Simulation summary

[GFN1-xTB (tight binding)] cubic In₃GaN₄ (P-43m): compression modulus = 81 GPa
[DFT-PBE] orthorhombic TiWO₅ (Pmn2₁): compression modulus = 126 GPa
[DFT-PBEsol] tetragonal LaSi₂NbO₈ (I-4m2): compression modulus = 183 GPa
[PET-OMat-S (machine-learned potential)] rhombohedral Zr₃C₂ (R3m): compression modulus = 143 GPa
[DFT-PBEsol] monoclinic Ge₂SnN₄ (Pm): compression modulus = 117 GPa
[SevenNet-0 (machine-learned potential)] cubic Li₄NaAg₃S₄ (P-43m): compression modulus = 45 GPa
[PET-OMat-S+D3(BJ) (machine-learned potential)] triclinic In₄Sb₄SeSTe₁₀ (P1): compression modulus = 34 GPa
[SevenNet-0 (machine-learned potential)] hexagonal HfFePb (P-62m): compression modulus = 103 GPa
[DFT (r2SCAN)] monoclinic Sn₄S₅TeSe₂ (Cm): compression modulus = 41 GPa
[MACE-MPA-0 (machine-learned potential)] rhombohedral ScGa₂AlO₆ (R3): compression modulus = 188 GPa
[EAM (force field)] rhombohedral MgCu₃ (R-3m): compression modulus = 91 GPa
[MACE-MPA-0 (machine-learned potential)] trigonal K₃NaTe₂O₈ (P-3m1): compression modulus = 28 GPa
[PET-OMat-S+D3(BJ) (machine-learned potential)] monoclinic WMoTe₄ (Cm): compression modulus = 50 GPa
[DFT-PBEsol] trigonal In₃PAsSb (P3m1): compression modulus = 53 GPa
[MACE-MPA-0 (machine-learned potential)] trigonal Ru₇Rh₃ (P3m1): compression modulus = 328 GPa
[DFT-PBE] Al4AsPSb2 (Cm): compression modulus = 60 GPa
[DFT-PBE] L12 YAl3 (Pm-3m): compression modulus = 76 GPa
[PET-OMat-S (machine-learned potential)] rhombohedral Co₃PdGeSi₃ (R3): compression modulus = 181 GPa
[DFT-PBEsol] rhombohedral Ge₃Si₃N₈ (R-3m): compression modulus = 268 GPa
[MACE-MPA-0+D3(BJ) (machine-learned potential)] Bi2InSbTe6 (Pm): compression modulus = 35 GPa
[PET-MAD-S 1.6 (machine-learned potential)] AuPb4 (Ccce): compression modulus = 43 GPa
[MACE-MPA-0 (machine-learned potential)] tetragonal Ti₃NbN₄ (P4/mmm): compression modulus = 263 GPa
[PET-OMAD-S+D3(BJ) (machine-learned potential)] tetragonal Cs₂Pb₂IBr₅ (I4/mmm): compression modulus = 22 GPa
[SevenNet-0 (machine-learned potential)] monoclinic Li₄H₈O₄Br₃Cl (Pm): compression modulus = 24 GPa